At the r2SCAN+rVV10 level, the polar Pca2₁ phase of Hf0.5Zr0.5O2 with 12.5 cat.% Al and compensating vacancies on 3.12% of O sites ((111) film, 0% biaxial strain, Hf14Zr14Al4O62 SQS cell, single domain, axis 1 = long axis, axis 3 ∥ P (fluorite reference)) (remark: not checked against measurements; the polar phase is strongly distorted; a more distorted form of the stress-free polar phase is lower; linear only in small strains) shows an elastic constant C11 of 306 GPa, an elastic constant C22 of 376 GPa, an elastic constant C33 of 355 GPa, an elastic constant C23 of 121 GPa, an elastic constant C13 of 94 GPa and an elastic constant C12 of 124 GPa.
According to r2SCAN, wz-AlN with a cation-site La concentration of 8.33% ((0001) film, 0% biaxial strain, one Al44La4N48 SQS, single-domain) (remark: not checked against measurements) has an elastic constant C11 of 336 GPa, an elastic constant C12 of 134 GPa, an elastic constant C13 of 106 GPa, an elastic constant C33 of 336 GPa and an elastic constant C44 of 98 GPa.
At the HSE06 level, (Sr, Ge)-codoped w-GaN with Sr on 8.33% and Ge on 8.33% of cation sites (zero pressure, one Ga40Sr4Ge4N48 SQS, single-domain state) (remark: not checked against measurements) shows an elastic constant C11 of 306 GPa, an elastic constant C12 of 120 GPa, an elastic constant C13 of 99 GPa, an elastic constant C33 of 326 GPa and an elastic constant C44 of 83 GPa.
According to r2SCAN+rVV10, polar orthorhombic (Pca21) ZrO2 with Ge on 12.5% of the cation sites, with the dopants filling adjacent cation planes in turn, normal to the polar phase's a axis (stress-free, Zr28Ge4O64 cell, single domain, axis 1 the long one and 3 along the polarization as counted from fluorite) (remark: not checked against measurements) has an elastic constant C11 of 335 GPa, an elastic constant C22 of 362 GPa, an elastic constant C33 of 367 GPa, an elastic constant C23 of 130 GPa, an elastic constant C13 of 105 GPa and an elastic constant C12 of 137 GPa.
At the PBEsol level, the polar Pca2₁ phase of HfO2 with 3.12 cat.% Mg and compensating vacancies on 1.56% of O sites ((111) film, -3% biaxial strain, Hf31MgO63 SQS cell, single domain, axis 1 = long axis, axis 3 ∥ P (fluorite reference)) (remark: not checked against measurements) shows an elastic constant C11 of 435 GPa, an elastic constant C22 of 409 GPa, an elastic constant C33 of 390 GPa, an elastic constant C23 of 144 GPa, an elastic constant C13 of 147 GPa and an elastic constant C12 of 186 GPa.
At the r2SCAN+rVV10 level, Pca2₁ ZrO2 with 18.8% Ce on the cation sites (zero stress, single Zr26Ce6O64 SQS, single domain, axis 1 ∥ long axis, axis 3 ∥ P (fluorite reference)) (remark: not checked against measurements) shows an elastic constant C11 of 335 GPa, an elastic constant C22 of 383 GPa, an elastic constant C33 of 376 GPa, an elastic constant C23 of 139 GPa, an elastic constant C13 of 118 GPa and an elastic constant C12 of 143 GPa.
At the PBEsol level, wurtzite AlN with Lu on 33.3% of the cation sites ((0001) film at -2% biaxial strain, one quasi-random Al32Lu16N48 cell, single domain) (remark: not checked against measurements) shows an elastic constant C11 of 282 GPa, an elastic constant C12 of 146 GPa, an elastic constant C13 of 129 GPa, an elastic constant C33 of 250 GPa and an elastic constant C44 of 69 GPa.
According to r2SCAN, the polar Pca2₁ phase of HfO2 with 12.5 cat.% In and compensating vacancies on 3.12% of O sites (zero stress, single Hf28In4O62 SQS, single domain, axis 1 ∥ long axis, axis 3 ∥ P (fluorite reference)) (remark: not checked against measurements) has an elastic constant C11 of 337 GPa, an elastic constant C22 of 383 GPa, an elastic constant C33 of 379 GPa, an elastic constant C23 of 130 GPa, an elastic constant C13 of 101 GPa and an elastic constant C12 of 136 GPa.